rhombohedral intermetallic Y<sub>4</sub>Ir<sub>2</sub>Pd in R-3m, Lu<sub>Y</sub> center (7-fold site), site fraction 1/16; DFT-HSE06; electronic density of states near the Fermi level (within about 0.4 eV): 0.418 states/eV per atom
tetragonal intermetallic LaAuBi<sub>2</sub> in P4/nmm, Y<sub>La</sub> center, site fraction 1/8; DFT-r2SCAN; electronic density of states near the Fermi level (within about 0.4 eV): 0.389 states/eV per atom